DFT results

Crystal	Space group	System	Theory	Remark	Result
Co$_2$Pt$_2$Al	#12	-	vdW-DF-C09	-	DOS near E$_F$ (about ±0.2 eV) 0.967 states/eV per atom; degree of spin polarisation around E$_F$ -51.08 %; highest spin magnetic moment among all atomic sites 1.447 Bohr magnetons
Tl$_2$HgSiSe$_4$	#121	-	DFT (PBEsol)	-	formation energy -0.24 eV/atom
La$_4$Ga$_4$SeS	#12	-	rev-vdW-DF2	doubtful: it includes the strain energy of another functional's geometry	formation energy -1.33 eV/atom
AuBi$_3$O$_6$	#10	-	DFT (PBEsol)	-	theoretical bandgap energy 1.18 eV
Rb$_2$PbCd$_2$Se$_4$	#12	-	HSE06 hybrid DFT	-	theoretical bandgap energy 2.04 eV
NbPtGa	F-43m	-	PET-OMat-S (machine-learned potential)	-	bulk modulus K 156 GPa
LaMgNi$_2$Ga$_2$	#12	-	HSE12s	-	cell volume per atom 18.2 A^3/atom
SrSnO$_3$	#63	-	PBEsol+D3(BJ)	-	formation energy -2.42 eV/atom
SrGaP	P4/nmm	-	PBEsol+D3(BJ)	-	cell volume per atom 25.0 A^3/atom
Pb$_2$AlTaO$_6$	#225	under 1.5 GPa	r2SCAN meta-GGA	-	lowest zone-center optical phonon frequency (negative if imaginary) 37.62 cm^-1
Fr$_2$AsOCl$_4$F	#107	-	r2SCAN meta-GGA	-	Γ-point frequency of the computational cell's topmost phonon branch 851.9 cm^-1; alloy formation enthalpy from the I4mm parent compounds Fr$_2$AsOF$_5$ and Fr$_2$AsOCl$_5$ 5.917 meV per atom
CuInSb	P3m1	-	SevenNet-l3i5 (machine-learned potential)	-	lowest zone-center optical phonon frequency (negative if imaginary) 67.76 cm^-1
Mg$_2$HgZn$_3$Se$_6$	#156	-	PET-OMat-S (machine-learned potential)	-	lowest zone-center optical phonon frequency (negative if imaginary) 23.27 cm^-1; direction-averaged lattice contribution to the thermal conductivity at 300 K 2.511 W m⁻¹ K⁻¹; κ$_{ph}$(300 K) perpendicular to the c axis 3.184 W m⁻¹ K⁻¹; lattice thermal conductivity parallel to c (300 K) 1.167 W m⁻¹ K⁻¹; mean κ$_{lat}$ of the monoisotopic crystal at T = 300 K 2.612 W m⁻¹ K⁻¹
In$_3$AlO$_6$	#148	-	r2SCAN meta-GGA	-	conduction-band effective mass 0.24 m0
HgSn$_3$S$_2$Te$_2$	#8	-	DFT (PBEsol)	-	cell volume per atom 30.3 A^3/atom
Rb$_2$HfF$_6$	#164	-	r2SCAN meta-GGA	without LO-TO splitting	ω$_{max}$(Γ) 589 cm^-1
Ga$_3$B$_4$P$_7$	#119	-3% equibiaxial strain in (100)	MACE-MPA-0 (machine-learned potential)	without LO-TO splitting	ω$_{max}$(Γ) 537 cm^-1
TaPt8	I4/mmm	-1.6% uniaxial strain along [100]	PET-OMat-S (machine-learned potential)	-	strain-induced change in total energy 3.088 meV per atom; uniaxial stress σ (positive in tension) -4.106 GPa
Mg$_2$NiAu	#225	-	r2SCAN meta-GGA	-	intrinsic resistivity at 300 K 6.2 μΩ cm
ErSi$_2$	#191	-	MACE-MPA-0 (machine-learned potential)	not the ground state	lowest zone-center optical phonon frequency (negative if imaginary) 135.2 cm^-1
TiCoPtGa	#119	under 4 GPa	r2SCAN meta-GGA	-	DOS near E$_F$ (about ±0.2 eV) 0.275 states/eV per atom; average v$_F$ 2.673 10⁵ m/s
Y2S2Se	Immm	-	r2SCAN meta-GGA	-	v$_t$ (polycrystal) 2.699 km/s; Θ$_D$ (elastic) 296.3 K
CaZn$_4$O$_5$	#12	-	PBEsol+D3(BJ)	doubtful: it includes the strain energy of another functional's geometry	formation energy -1.75 eV/atom
Sc$_3$Bi$_2$S	#71	-	DFT (PBEsol)	-	lowest zone-center optical phonon frequency (negative if imaginary) 44.65 cm^-1